Formula	Space group	System	Functional	Remark	Result
Ge7Se6Te	C2/m	at 1.5 GPa	LDA	-	computed E_gap 0.00 eV
CsRb2I3Br6	C2/m, No. 12	-	HSE06	-	unit-cell parameter a 17.80 Å; unit-cell parameter b 6.608 Å; lattice parameter c 8.728 Å; crystallographic density Dx 3.948 g/cm3; ⟨dNN⟩ 2.967 Å; conventional unit cell angle β 107.5 degrees
hexagonal MoP	-	-2% (11-20) biaxial strain	r2SCAN	-	density of electronic states g(E) within roughly 0.2 eV on either side of the Fermi level 0.386 states/eV per atom; average vF 6.229 10⁵ m/s; strain-induced change in total energy 17.93 meV atom⁻¹; average in-plane stress (σxx + σyy)/2 (tensile > 0) -10.03 GPa
Ni3Ga	I4/mmm	-0.75% uniaxial strain along [110]	PBEsol	-	cell volume per atom 11.0 Å3/atom
CePt	Cmcm, No. 63	-	LDA	-	magnetic moment per atom 0.20 μ_B/atom
γ-brass Cu9In4	-	under an applied pressure of 10 GPa	PET-OMAD-S (machine-learned potential)	-	lowest zone-center optical phonon frequency (negative if imaginary) 29.99 cm⁻¹
Zr4NiGaN2	P-6m2	-0.75% biaxial strain in the (0001) plane	PBEsol+DMFT	-	largest local d moment surviving at long times in the paramagnet 0.081 μB; largest unscreened (instantaneous) d-shell local moment 1.032 μB; quasiparticle mass enhancement 1/Z 1.058
MnAl2HfO6	R3, No. 146	-	HISS	not the ground state	harmonic average of the effective mass of holes over crystal directions 2.279 m0; largest atomic spin magnetic moment 4.407 μB
K2Li2HfS4	C2/m, No. 12	applied [010]–[001] shear of +1.12%	HSE06	doubtful	harmonic average of the effective mass of holes over crystal directions 0.720 m0
Sc4Ni3In	R-3m, No. 166	lattice parameters set to Sc4Pd3In values	HSE06	-	bulk modulus B0 65 GPa
Al5GaAs5Se	P1	-	LDA	doubtful: it includes the strain energy of another functional's geometry	enthalpy of formation -0.30 eV per atom
Hf7AlC2N2	Pmm2, No. 25	-1.5% (001) biaxial strain	r2SCAN-L	-	computed E_gap 0.00 eV
Mn5Fe	Amm2, No. 38	-	PBEsol	doubtful: the average over energy may be far from the value at the Fermi level itself, and can even change the other way	density of electronic states g(E) within roughly 0.2 eV on either side of the Fermi level 1.231 states/eV per atom
CoIr3	Pm-3m, No. 221	-	PBEsol+SOC	-	density of electronic states g(E) within roughly 0.2 eV on either side of the Fermi level 1.374 states/eV per atom; average vF 3.722 10⁵ m/s
LuScH2Br4	P-62m, No. 189	-	SevenNet-l3i5+D3(BJ) (machine-learned potential)	-	cell volume per atom 19.8 Å3/atom
cubic BaFeO3	Pm-3m, No. 221	+1.2% uniaxial deformation along [111]	PET-OMat-S (machine-learned potential)	-	strain-induced change in total energy 1.204 meV atom⁻¹; longitudinal stress in uniaxial tension (+) or compression (−) 2.442 GPa